DFT results

crystal, system, theory, remark, result
a shorted capacitor of polar (Pca21) Hf0.5Zr0.5O2 (001) between W(110) electrodes, "8 cation planes thick, ordered alloy, bcc W strained to fit the film, abrupt single-domain model, polarization counted from cubic fluorite, with 1/2 H added for each outermost cation at its top interface, at the bottom electrode", RPBE on r2SCAN+rVV10 geometries, the same calculation in r2SCAN+rVV10 missed its lab check; includes any change in the interface's bonding, electron barrier with polarization pointing away from the electrode minus that with it pointing toward the electrode -0.29 eV
"short-circuited Ag/PbZr₀.₅Ti₀.₅O₃/Ag heterostructure (tetragonal P4mm film, all layers (001)-oriented)", "17 cation planes thick, ending in PbO, ordered alloy, fcc Ag strained to fit the film, single domain", RPBE on r2SCAN+rVV10 geometries, the same calculation in r2SCAN+rVV10 missed its lab check; an interface reacted; includes any change in the interface's bonding, electron barrier with polarization pointing away from the electrode minus that with it pointing toward the electrode 0.36 eV
(001)-oriented SrRuO₃/P4mm-PbTiO₃/SrRuO₃ heterostructure with SrO-terminated electrodes under short-circuit boundary conditions, "17 cation planes thick, ending in TiO2, at -1% biaxial strain, cubic perovskite SrRuO3 strained to fit the film, abrupt single-domain model", RPBE on r2SCAN+rVV10 geometries, "the same calculation in r2SCAN+rVV10 missed its lab check; sensitive to spin; carriers spilled into the film in r2SCAN+rVV10, so barriers and fields reflect a pinned band edge, not the interface; includes any change in the interface's bonding", electron barrier with polarization pointing away from the electrode minus that with it pointing toward the electrode 1.54 eV
wurtzite AlN(0001) sandwiched between short-circuited Mo-terminated MoN(0001) electrodes, "8 cation planes thick, NiAs-type MoN strained to fit the film, abrupt single-domain model", RPBE on r2SCAN+rVV10 geometries, the same calculation in r2SCAN+rVV10 missed its lab check; includes any change in the interface's bonding, electron barrier with polarization pointing away from the electrode minus that with it pointing toward the electrode -0.65 eV
a shorted capacitor of polar (Pca21) HfO2 (001) between Nb-ended NbN(111) electrodes, "8 cation planes thick, rock-salt NbN strained to fit the film, abrupt single-domain model, polarization counted from cubic fluorite", spin-polarized r2SCAN+rVV10 on geometries relaxed without spin, the same calculation in r2SCAN+rVV10 missed its lab check; includes any change in the interface's bonding, electron barrier with polarization pointing away from the electrode minus that with it pointing toward the electrode -0.65 eV
short-circuited TiN(001)/KNbO₃(001)/TiN(001) heterostructure with KNbO₃ in the tetragonal P4mm phase, "17 cation planes thick, ending in NbO2, rock-salt TiN strained to fit the film, abrupt single-domain model", PBEsol on r2SCAN+rVV10 geometries, "the same calculation in r2SCAN+rVV10 missed its lab check; the electrode is strained by up to 6.0%; sensitive to the k-mesh; carriers spilled into the film in r2SCAN+rVV10, so barriers and fields reflect a pinned band edge, not the interface; includes any change in the interface's bonding", electron barrier with polarization pointing away from the electrode minus that with it pointing toward the electrode 0.02 eV
shorted FeCAP made of (111)-oriented Pca21 Hf₀.₅Zr₀.₅O₂ and Ru(0001) electrodes, "6 cation planes thick, ordered alloy, hcp Ru strained to fit the film, abrupt single-domain model, polarization counted from cubic fluorite, with W in place of all the outermost cations and 1 O added for each outermost cation at its top interface, at the top electrode", PBEsol with a finer k-mesh on r2SCAN+rVV10 geometries, the same calculation in r2SCAN+rVV10 missed its lab check; includes any change in the interface's bonding, electron barrier with polarization pointing away from the electrode minus that with it pointing toward the electrode 0.29 eV
short-circuited Pt(111)/wurtzite Al₀.₆₇Sc₀.₃₃N(0001)/Pt(111) capacitor, "8 cation planes thick, ordered alloy with zigzag chains of the rarer cation, at -1% biaxial strain, fcc Pt strained to fit the film, abrupt single-domain model", spin-polarized r2SCAN+rVV10 on geometries relaxed without spin, the same calculation in r2SCAN+rVV10 missed its lab check; includes any change in the interface's bonding, electron barrier with polarization pointing away from the electrode minus that with it pointing toward the electrode -0.36 eV
ferroelectric orthorhombic (Pca2_1) Hf₀.₅Zr₀.₅O₂(111) sandwiched between short-circuited Ir(111) electrodes, "6 cation planes thick, ordered alloy, fcc Ir strained to fit the film, abrupt single-domain model, polarization counted from cubic fluorite", TASK on r2SCAN+rVV10 geometries, the same calculation in r2SCAN+rVV10 missed its lab check; includes any change in the interface's bonding, electron barrier with polarization pointing away from the electrode minus that with it pointing toward the electrode -0.14 eV
a shorted capacitor of tetragonal (P4mm) KNbO3 (001) between Ni-ended NiAl(001) electrodes, "17 cation planes thick, ending in KO, CsCl-type NiAl strained to fit the film, abrupt single-domain model", PBEsol on r2SCAN+rVV10 geometries, "the same calculation in r2SCAN+rVV10 missed its lab check; a band edge is near the Fermi level in r2SCAN+rVV10, so carriers may spill into the film; includes any change in the interface's bonding", electron barrier with polarization pointing away from the electrode minus that with it pointing toward the electrode 0.73 eV
short-circuited RhAl/KNbO₃/RhAl (001) heterostructure with Rh-terminated RhAl and with KNbO₃ in the tetragonal P4mm phase, "17 cation planes thick, ending in NbO2, CsCl-type RhAl strained to fit the film, abrupt single-domain model", PBEsol with a finer k-mesh on r2SCAN+rVV10 geometries, "the same calculation in r2SCAN+rVV10 missed its lab check; the electrode is strained by up to 5.6%; sensitive to the k-mesh; carriers spilled into the film in r2SCAN+rVV10, so barriers and fields reflect a pinned band edge, not the interface; includes any change in the interface's bonding", electron barrier with polarization pointing away from the electrode minus that with it pointing toward the electrode 0.41 eV
wurtzite-structured AlN(0001) thin film with zirconium (0001) top and bottom electrodes shorted together, "8 cation planes thick, hcp Zr strained to fit the film, single domain", PBEsol on r2SCAN+rVV10 geometries, the same calculation in r2SCAN+rVV10 missed its lab check; an electrode reconstructed; an interface reacted; includes any change in the interface's bonding, electron barrier with polarization pointing away from the electrode minus that with it pointing toward the electrode -0.45 eV
short-circuited Mo(110)/wurtzite Al₀.₆₇Sc₀.₃₃N(0001)/Mo(110) capacitor, "10 cation planes thick, ordered alloy with zigzag chains of the rarer cation, bcc Mo strained to fit the film, abrupt single-domain model", RPBE on r2SCAN+rVV10 geometries, the same calculation in r2SCAN+rVV10 missed its lab check; includes any change in the interface's bonding, electron barrier with polarization pointing away from the electrode minus that with it pointing toward the electrode -0.38 eV
zero-bias junction of FE Hf₀.₅Zr₀.₅O₂(001) (Pca2_1) with Ti-terminated TiB₂(0001) on both sides, "8 cation planes thick, ordered alloy, AlB2-type TiB2 strained to fit the film, abrupt single-domain model, polarization counted from cubic fluorite", LDA on r2SCAN+rVV10 geometries, "the same calculation in r2SCAN+rVV10 missed its lab check; a band edge is near the Fermi level in r2SCAN+rVV10, so carriers may spill into the film; includes any change in the interface's bonding", electron barrier with polarization pointing away from the electrode minus that with it pointing toward the electrode 0.43 eV
short-circuited Mo(110)/wurtzite AlN(0001)/Mo(110) capacitor, "8 cation planes thick, bcc Mo strained to fit the film, abrupt single-domain model", RPBE on r2SCAN+rVV10 geometries, the same calculation in r2SCAN+rVV10 missed its lab check; includes any change in the interface's bonding, electron barrier with polarization pointing away from the electrode minus that with it pointing toward the electrode -0.61 eV
shorted FeCAP made of (001)-oriented Pca21 Hf₀.₅Zr₀.₅O₂ and Mo(110) electrodes, "8 cation planes thick, ordered alloy, bcc Mo strained to fit the film, abrupt single-domain model, polarization counted from cubic fluorite, with 1/2 H added for each outermost cation at its top interface, at the bottom electrode", LDA on r2SCAN+rVV10 geometries, the same calculation in r2SCAN+rVV10 missed its lab check; includes any change in the interface's bonding, electron barrier with polarization pointing away from the electrode minus that with it pointing toward the electrode 0.28 eV
wurtzite Al₀.₆₇Sc₀.₃₃N(0001) film sandwiched between Ti-terminated TiN(111) electrodes under short-circuit conditions, "8 cation planes thick, ordered alloy with zigzag chains of the rarer cation, at -2% biaxial strain, rock-salt TiN strained to fit the film, abrupt single-domain model", TASK on r2SCAN+rVV10 geometries, the same calculation in r2SCAN+rVV10 missed its lab check; the electrode is strained by up to 7.5%; includes any change in the interface's bonding, electron barrier with polarization pointing away from the electrode minus that with it pointing toward the electrode -1.28 eV
"short-circuited VN/o-Hf₀.₅Zr₀.₅O₂/VN heterostructure (polar Pca2_1 phase, N-terminated electrodes, all layers (111)-oriented)", "6 cation planes thick, ordered alloy, rock-salt VN strained to fit the film, abrupt single-domain model, polarization counted from cubic fluorite", PBEsol with a finer k-mesh on r2SCAN+rVV10 geometries, the same calculation in r2SCAN+rVV10 missed its lab check; the electrode is strained by up to 6.9%; an electrode reconstructed; includes any change in the interface's bonding, electron barrier with polarization pointing away from the electrode minus that with it pointing toward the electrode 0.11 eV
(0001) slab of Al₀.₆₇Sc₀.₃₃N in the wurtzite structure between the SrO faces of shorted SrNbO₃(001) electrodes, "8 cation planes thick, ordered alloy with zigzag chains of the rarer cation, cubic perovskite SrNbO3 strained to fit the film, abrupt single-domain model", LDA on r2SCAN+rVV10 geometries, "the same calculation in r2SCAN+rVV10 missed its lab check; an electrode reconstructed; carriers spilled into the film in r2SCAN+rVV10, so barriers and fields reflect a pinned band edge, not the interface; includes any change in the interface's bonding", electron barrier with polarization pointing away from the electrode minus that with it pointing toward the electrode 2.09 eV
(001)-oriented SrIrO₃/P4mm-PbZr₀.₅Ti₀.₅O₃/SrIrO₃ heterostructure with IrO₂-terminated electrodes under short-circuit boundary conditions, "17 cation planes thick, ending in PbO, ordered alloy, cubic perovskite SrIrO3 strained to fit the film, abrupt single-domain model", spin-polarized r2SCAN+rVV10 on geometries relaxed without spin, the same calculation in r2SCAN+rVV10 missed its lab check; sensitive to spin; includes any change in the interface's bonding, electron barrier with polarization pointing away from the electrode minus that with it pointing toward the electrode 1.07 eV
short-circuited RhAl(110)/wurtzite GaN(0001)/RhAl(110) capacitor, "8 cation planes thick, CsCl-type RhAl strained to fit the film, abrupt single-domain model", RPBE on r2SCAN+rVV10 geometries, the same calculation in r2SCAN+rVV10 missed its lab check; the electrode is strained by up to 7.4%; includes any change in the interface's bonding, electron barrier with polarization pointing away from the electrode minus that with it pointing toward the electrode -0.69 eV
wurtzite AlN(0001) film sandwiched between V-terminated VN(111) electrodes under short-circuit conditions, "8 cation planes thick, rock-salt VN strained to fit the film, abrupt single-domain model", r2SCAN+rVV10, this method missed its lab check; the electrode is strained by up to 5.6%; an electrode reconstructed; includes any change in the interface's bonding, "electron barrier with polarization pointing away from the electrode minus that with it pointing toward the electrode -1.37 eV; switching-induced shift of the electron injection barrier, extrapolated to a thick film (P away from minus toward the electrode) -1.30 eV; effective screening length -0.043 Å"
a shorted capacitor of tetragonal (P4mm) BaTiO3 (001) between Pt(001) electrodes, "13 cation planes thick, ending in TiO2, fcc Pt strained to fit the film, abrupt single-domain model", TASK on r2SCAN+rVV10 geometries, "the same calculation in r2SCAN+rVV10 missed its lab check; carriers spilled into the film in r2SCAN+rVV10, so barriers and fields reflect a pinned band edge, not the interface; includes any change in the interface's bonding", electron barrier with polarization pointing away from the electrode minus that with it pointing toward the electrode 0.64 eV
(0001) slab of AlN in the wurtzite structure between the SrO faces of shorted SrIrO₃(001) electrodes, "8 cation planes thick, cubic perovskite SrIrO3 strained to fit the film, abrupt single-domain model", r2SCAN+rVV10, "this method missed its lab check; an electrode reconstructed; carriers spilled into the film in r2SCAN+rVV10, so barriers and fields reflect a pinned band edge, not the interface; includes any change in the interface's bonding", "electron barrier with polarization pointing away from the electrode minus that with it pointing toward the electrode 3.02 eV; switching-induced shift of the electron injection barrier, extrapolated to a thick film (P away from minus toward the electrode) 3.46 eV; effective screening length 0.113 Å"
wurtzite GaN(0001) film sandwiched between Ta-terminated TaC(111) electrodes under short-circuit conditions, "8 cation planes thick, rock-salt TaC strained to fit the film, single domain", LDA on r2SCAN+rVV10 geometries, "the same calculation in r2SCAN+rVV10 missed its lab check; an interface reacted; a band edge is near the Fermi level in r2SCAN+rVV10, so carriers may spill into the film; includes any change in the interface's bonding", electron barrier with polarization pointing away from the electrode minus that with it pointing toward the electrode 0.40 eV
"short-circuited WSi₂/o-HfO₂/WSi₂ heterostructure (polar Pca2_1 phase, Si-terminated electrodes, all layers (001)-oriented)", "8 cation planes thick, tetragonal WSi2 strained to fit the film, abrupt single-domain model, polarization counted from cubic fluorite", RPBE on r2SCAN+rVV10 geometries, the same calculation in r2SCAN+rVV10 missed its lab check; includes any change in the interface's bonding, electron barrier with polarization pointing away from the electrode minus that with it pointing toward the electrode -0.64 eV
(001)-oriented SrIrO₃/P4mm-KNbO₃/SrIrO₃ heterostructure with IrO₂-terminated electrodes under short-circuit boundary conditions, "17 cation planes thick, ending in KO, cubic perovskite SrIrO3 strained to fit the film, abrupt single-domain model", PBEsol with a finer k-mesh on r2SCAN+rVV10 geometries, the same calculation in r2SCAN+rVV10 missed its lab check; sensitive to spin; a band edge may be pinned at the Fermi level; includes any change in the interface's bonding, electron barrier with polarization pointing away from the electrode minus that with it pointing toward the electrode 0.85 eV
"short-circuited Pt/PbZr₀.₅Ti₀.₅O₃/Pt heterostructure (tetragonal P4mm film, all layers (001)-oriented)", "17 cation planes thick, ending in PbO, ordered alloy, fcc Pt strained to fit the film, abrupt single-domain model", PBEsol with a finer k-mesh on r2SCAN+rVV10 geometries, the same calculation in r2SCAN+rVV10 missed its lab check; includes any change in the interface's bonding, electron barrier with polarization pointing away from the electrode minus that with it pointing toward the electrode 0.41 eV
"short-circuited Al/BaTiO₃/Al heterostructure (tetragonal P4mm film, all layers (001)-oriented)", "17 cation planes thick, ending in BaO, fcc Al strained to fit the film, abrupt single-domain model", PBEsol with a finer k-mesh on r2SCAN+rVV10 geometries, "the same calculation in r2SCAN+rVV10 missed its lab check; an electrode reconstructed; sensitive to spin; carriers spilled into the film in r2SCAN+rVV10, so barriers and fields reflect a pinned band edge, not the interface; rough, as the potential in the film isn't linear; includes any change in the interface's bonding", electron barrier with polarization pointing away from the electrode minus that with it pointing toward the electrode 0.04 eV
(001)-oriented SrIrO₃/P4mm-PbTiO₃/SrIrO₃ heterostructure with SrO-terminated electrodes under short-circuit boundary conditions, "17 cation planes thick, ending in TiO2, cubic perovskite SrIrO3 strained to fit the film, abrupt single-domain model", r2SCAN+rVV10, "this method missed its lab check; carriers spilled into the film in r2SCAN+rVV10, so barriers and fields reflect a pinned band edge, not the interface; includes any change in the interface's bonding", "electron barrier with polarization pointing away from the electrode minus that with it pointing toward the electrode 1.50 eV; switching-induced shift of the electron injection barrier, extrapolated to a thick film (P away from minus toward the electrode) 2.64 eV; effective screening length 0.127 Å"
wurtzite Ga₀.₆₇Sc₀.₃₃N(0001) film sandwiched between N-terminated NbN(111) electrodes under short-circuit conditions, "8 cation planes thick, ordered alloy with zigzag chains of the rarer cation, rock-salt NbN strained to fit the film, abrupt single-domain model", LDA on r2SCAN+rVV10 geometries, the same calculation in r2SCAN+rVV10 missed its lab check; the electrode is strained by up to 6.2%; an electrode reconstructed; includes any change in the interface's bonding, electron barrier with polarization pointing away from the electrode minus that with it pointing toward the electrode 0.50 eV
ferroelectric orthorhombic (Pca2_1) ZrO₂ (001) film sandwiched between short-circuited LaO-terminated LaNiO₃(001) electrodes, "8 cation planes thick, cubic perovskite LaNiO3 strained to fit the film, abrupt single-domain model, polarization counted from cubic fluorite", RPBE on r2SCAN+rVV10 geometries, the same calculation in r2SCAN+rVV10 missed its lab check; the electrode is strained by up to 5.7%; an electrode reconstructed; includes any change in the interface's bonding, electron barrier with polarization pointing away from the electrode minus that with it pointing toward the electrode 0.28 eV